the reaction CH* → C* + H* on Co(0001) by rev-vdW-DF2 (remark: not checked against measurements) => energy of reaction with all species adsorbed separately 0.28 eV
4H-SiC (11-20) surface with the remaining sites H-covered, reaction H(g) + CH3* → CH4(g) (abstraction by a radical) at a surface Si atom, next to an H-covered C atom, in-plane cell area 1.07 nm² by HSE06-D3(BJ)//r2SCAN+rVV10 (remark: not checked against measurements) => ΔE_rxn from the separated reactants to the separated products -0.89 eV
amorphous Al2O3 surface bearing 7.2 OH groups per nm², reaction O-H* + Ru(EtCp)2 → O-Ru(EtCp)* + EtCpH (Ru(EtCp)2 = bis(ethylcyclopentadienyl)ruthenium) at a full inhibitor layer of (dimethylamino)trimethylsilane (bound by SiMe3(NMe2) + H* → SiC3H9* + C2H7N; 2.7 per nm²), less one molecule per cell,, A = 1.11 nm² per cell by HSE06-D3(BJ)//r2SCAN+rVV10 (remark: not checked against measurements; one patch of a glass that a learned potential made; the slab has a lower form) => ΔE_r for forming the adsorbed products from the non-interacting reactants 0.79 eV, ΔE_rxn (separated reactants → separated products) 2.08 eV
dissociation of adsorbed MoF6 into adsorbed MoF5 and F on Mo/N-terminated β-Mo2N(001) by optB88-vdW//rev-vdW-DF2 (remark: this method puts whole depositions too far uphill) => energy of reaction with all species adsorbed separately -2.19 eV
elementary step CH2OH* + * → CH2* + OH* on Si-terminated TiSi2(111) in the C54 phase by optB88-vdW//rev-vdW-DF2 (remark: not checked against measurements) => energy of reaction with all species adsorbed separately -1.09 eV
clean (110) facet of Mo, reaction Ru(tmm)(CO)3 → Ru(tmm)(CO)2* + CO* (Ru(tmm)(CO)3 = tricarbonyl(trimethylenemethane)ruthenium) at a full inhibitor layer of trimethoxy(propyl)silane (bound by Si(nPr)(OMe)3 → SiC5H13O2* + CH2O* + ½ H2; 2.0 per nm²), A = 1.54 nm² per cell by r2SCAN+rVV10 (remark: not checked against measurements; the inhibitors move aside, over an unknown barrier) => ΔE_r for forming the adsorbed products from the non-interacting reactants -1.09 eV
methylated amorphous SiO2 (a model of SiOCH), with 2.8 Si-CH3 and 1.4 OH per nm², reaction aniline → NHPh* + H* (by N-H scission, opening one of the surface's Si-O bonds), 1.45 nm² cell by optB88-vdW//r2SCAN+rVV10 (remark: not checked against measurements; one patch of a glass that a learned potential made; the slab may have a lower form) => ΔE_r for forming the adsorbed products from the non-interacting reactants -0.53 eV
amorphous HfO2 with 6.7 OH per nm², reaction Hf(NMe2)4 → HfC8H24N4(H)* (in which the surface's O-H bond parts, with what it took from the surface in brackets; Hf(NMe2)4 = tetrakis(dimethylamido)hafnium) at a full inhibitor layer of (dimethylamino)trimethylsilane (bound by SiMe3(NMe2) + H* → SiC3H9* + C2H7N; 2.5 per nm²), less one molecule per cell,, 1.19 nm² cell by HSE06-D3(BJ)//r2SCAN+rVV10 (remark: not checked against measurements; one patch of a glass that a learned potential made) => ΔE_r for forming the adsorbed products from the non-interacting reactants -1.55 eV
amorphous TiO2 with 4.1 OH per nm², reaction [C6H6N]* + TiCl4 → Cl* + [C6H6N]TiCl3 at a full inhibitor layer of aniline (bound by aniline + OH* → C6H6N* + H2O; 2.7 per nm²), 1.46 nm² cell by optB88-vdW//r2SCAN+rVV10 (remark: not checked against measurements; one patch of a glass that a learned potential made) => ΔE_rxn (separated reactants → separated products) 0.23 eV
the reaction Si3H8* → SiH3SiH2SiH2* + H* on Ni/Si-terminated NiSi(010) (axes b < a < c) by r2SCAN+rVV10//rev-vdW-DF2 (remark: not checked against measurements; an adsorbate has partly split) => energy of reaction with all species adsorbed separately -0.74 eV
carbon-doped oxide (SiCOH) with two CH3 for every three Si (amorphous Si27C18O45H54 model), reaction Si-CH3 + HBr → Si-Br + CH4 of one molecule with one Si-CH3 bond, lowest-lying among such bonds considered by rev-vdW-DF2 on r2SCAN+rVV10 geometries (remark: the same calculation in r2SCAN+rVV10 missed its lab check on reaction energies; the glass is a bond-switching model) => net reaction energy (zero at infinitely separated molecule and glass, byproduct evolved as free gas, exothermic negative) -1.04 eV
Si(100)-(2×1), with one H on each dimer atom, etch step (*Si)2(*SiH)CH + F2(g) → (*Si)2CHF + *SiHF (F2 breaking the C-Si dimer bond; C in place of the reacting Si atom), 1.18 nm² cell by r2SCAN+rVV10 (remark: not checked against measurements) => reaction energy from separated reactants to product at the most favorable site found -6.45 eV
AlBrI2(ads) → AlI2(ads) + Br(ads) on Al-terminated Al3Ta(110) by r2SCAN+rVV10//rev-vdW-DF2 (remark: this method puts whole depositions too far uphill) => energy of reaction with all species adsorbed separately 0.37 eV
SiF3(ads) → SiF2(ads) + F(ads) on Si-terminated TaSi2(10-12) by optB88-vdW//rev-vdW-DF2 (remark: not checked against measurements) => energy of reaction with all species adsorbed separately 0.43 eV
the reaction AlCl2* → AlCl* + Cl* on Ni(111) by optB88-vdW//rev-vdW-DF2 (remark: this method puts whole depositions too far uphill) => energy of reaction with all species adsorbed separately -0.18 eV
reaction Co(tmeda)Cl2* + SiI3* → Co(tmeda)Cl* + SiClI3* on Co/Si-terminated CoSi(100), tmeda: tetramethylethylenediamine by RPBE//rev-vdW-DF2 (remark: this method puts whole depositions too far uphill; an adsorbate has partly split) => energy of reaction with all species adsorbed separately 0.40 eV
bond-breaking step that turns adsorbed CH3CH2CH into adsorbed CH3CH2C plus hydrogen adatom on N/Ti-terminated TiN(100) by r2SCAN+rVV10//rev-vdW-DF2 (remark: not checked against measurements) => energy of reaction with all species adsorbed separately 0.66 eV
reaction TiCpCl3* → Ti(cyclo[CCHCHCHCH])Cl3* + H* on Si-terminated TiSi(210) (axes b < c < a) by r2SCAN+rVV10//rev-vdW-DF2 (remark: this method puts whole depositions too far uphill; a bond is so stretched that an adsorbate may be little more than its pieces) => energy of reaction with all species adsorbed separately -0.22 eV
splitting of surface-bound Al(CH3CH(CH2)CH3)2I into the adsorbates Al(CH3CH(CH2)CH3)2 and I on θ-CuAl2(001) terminated by aluminum by optB88-vdW//rev-vdW-DF2 (remark: this method puts whole depositions too far uphill) => energy of reaction with all species adsorbed separately 0.17 eV
a-Si3N4, reaction Si-N + H2S → Si-SH + H-N of one molecule with one Si-N bond, one scissile bond of 1.78 Å selected for a low-lying transition state, with 4 N around the target Si and 3 Si around the leaving N, whose other bonds are at 108° and 112° to it by r2SCAN+rVV10 (remark: this method missed its lab check on reaction energies; a learned potential made the glass; other bonds change too; the molecule splits at another bond first; the attacked bond doesn't fully break) => net reaction energy E_rxn (reference: molecule in vacuum and empty glass matrix, negative values favorable) 2.35 eV
reaction Ru(C6H6)* + O* → Ru* + cyclo[CH(O)CHCHCHCHCH]* on Ru(10-15) by optB88-vdW//rev-vdW-DF2 (remark: this method puts whole depositions too far uphill) => energy of reaction with all species adsorbed separately 1.60 eV
the reaction CH2OH* → CHOH* + H* on N-terminated ε-TaN(10-11) by r2SCAN+rVV10//rev-vdW-DF2 (remark: not checked against measurements) => energy of reaction with all species adsorbed separately -0.55 eV
amorphous Hf2Si2O5N2, reaction Si-N + H2O → Si-OH + H-N of one molecule with one Si-N bond, at one 1.7 Å bond picked as typical, with the attacked Si bonded to 2 O and 2 N, and the leaving N to 3 Si at angles of 122° and 123° to the bond by rev-vdW-DF2 on r2SCAN+rVV10 geometries (remark: the same calculation in r2SCAN+rVV10 missed its lab check on reaction energies; a learned potential made the glass; other bonds change too; the search is unsure in glasses with a metal; the attacked bond doesn't fully break) => net reaction energy E_rxn (reference: molecule in vacuum and empty glass matrix, negative values favorable) 0.31 eV
elementary step RhF6* + Si* → RhF5* + SiF* on Rh(111) by RPBE//rev-vdW-DF2 (remark: this method puts whole depositions too far uphill) => energy of reaction with all species adsorbed separately -2.65 eV
otherwise clean Si(001)-2×1, reaction H* + H* → H2(g) (recombinative desorption) at the two atoms of one dimer (Ge-H and Ge-H), 2.36 nm² cell by rev-vdW-DF2//r2SCAN+rVV10 (remark: not checked against measurements; other bonds change too; the surface rearranged as it relaxed) => energy change of reaction, final state = separated products 0.97 eV, ΔE(ads. products), pre-desorption reaction energy 0.89 eV, desorption energy E_des (gaseous product) 0.08 eV
splitting of CHCHC* into CHC* and CH* on Al-terminated γ-TiAl(110) by r2SCAN+rVV10//rev-vdW-DF2 (remark: not checked against measurements; the slab's lower magnetic state isn't used) => energy of reaction with all species adsorbed separately -0.55 eV
bare W(110), reaction LaCp3 → C15H14La* + H* (by C-H scission; LaCp3 = tris(cyclopentadienyl)lanthanum), 1.13 nm² cell by optB88-vdW//r2SCAN+rVV10 (remark: not checked against measurements) => reaction energy with the products still adsorbed and the surface annealed, referenced to the separated reactants -3.82 eV
formation of CH3* and SiF* from SiFCH3* on (10-11)-oriented hexagonal MoSi2 with a terminating Si layer by r2SCAN+rVV10//rev-vdW-DF2 (remark: not checked against measurements) => energy of reaction with all species adsorbed separately -0.19 eV
reaction NbCp(CO)3* → NbCp(CO)2* + CO* on Si-terminated NbSi2(10-12) by r2SCAN+rVV10//rev-vdW-DF2 (remark: this method puts whole depositions too far uphill; the surface itself rearranges) => energy of reaction with all species adsorbed separately -0.75 eV
Ir(111) with a terrace F coverage of 1.0 nm⁻², etch step *Ir + *F → IrF(g) (the Ir is an adatom, and takes F from the terrace), surface area of 1.02 nm² per cell by RPBE//r2SCAN+rVV10 (remark: not checked against measurements; another form of the site takes a further ligand with no barrier; its electronic state is in doubt; the open-shell product is less sure) => reaction energy with the separated products as the final state 3.72 eV
CH3CCH(ads) → CH3CC(ads) + H(ads) on Si-terminated Mo5Si3(110) by rev-vdW-DF2 (remark: not checked against measurements) => energy of reaction with all species adsorbed separately 0.32 eV
the reaction Al(N(CH3)2)3F* → Al(N(CH3)2)3* + F* on Al/Rh-terminated RhAl(110) by rev-vdW-DF2 (remark: this method puts whole depositions too far uphill) => energy of reaction with all species adsorbed separately 0.41 eV